When the gas-phase dissociation CMe4⁺ → CH2tBu⁺ (rearranged) + H (parent molecule: neopentane) is calculated with ωB97M-V//ωB97X-D3(BJ) (remark: not checked against measurements), the dissociation energy at 0 K is 0.79 eV.
We ran rev-vdW-DF2 on RhHCl₂ on Rh(111) (remark: this method missed its lab check) and found that its formation energy (against Rh(s), HCl(g) and H2(g)) is -1.64 eV.
We ran HSE06 ΔSCF on the mean line of the regular O atoms inside the amorphous SiO2 in a stack of monoclinic HfO₂(001) film on an amorphous SiO₂ substrate (remark: one small model of the interface; includes this model's interface dipole) and found that its core-level O 1s binding-energy shift (relative to the mean line inside the monoclinic HfO2) is 1.82 eV.
When clean GaAs(110) with adsorbed WF₆ (intact molecule, surface coverage 0.74 nm^-2) is calculated with r2SCAN+rVV10, the shortest bond from adsorbate W to surface As is 2.83 Å and the largest change in W-F bond length on adsorption is 0.099 Å.
We ran r2SCAN+rVV10 on wurtzite AlN with Sc on 29.2% of the cation sites (stress-free, one quasi-random Al34Sc14N48 cell) and found that its static permittivity perpendicular to c (at fixed strain) is 9.24 and its static permittivity along c (at fixed strain) is 12.30.
We ran PBE0-D3(BJ)//ωB97X-D3(BJ) on gaseous HfF3(NMe2) (name: (dimethylamido)trifluorohafnium) (remark: not checked against measurements; a structure keeps a stray imaginary mode) and found that its adiabatic ionization energy is 8.42 eV.
We ran rev-vdW-DF2 on the band of the Si-H stretch of SiH bonded to three Si (one mode per cell) at the reacting site after the step Si-H* + HfBr4 → Si-HfBr3* + HBr on H/Si(100)-(2×1) at 1 ML coverage (one H on each dimerized Si) (1.2 nm² surface cell) (remark: the product may have lower forms) and found that its harmonic wavenumber is 2105 cm-1.
When interstitial H at the coincidence interface of tetragonal MoSi2(110) with bcc Ta(110) (one impurity atom per 1.06 nm², near-coincidence match of 3:7 surface cells, in-plane rotation 24.7°, misfit accommodated by straining the tantalum 1.4% and -3.1%) is calculated with PBEsol (remark: the same calculation in r2SCAN missed its lab check; an idealized interface, with no sites tried inside the Ta; the conductor would break within itself first), the Rice-Wang change in the work of separation per solute atom (negative if embrittling) (solute on the MoSi2 fracture surface) is 0.11 eV.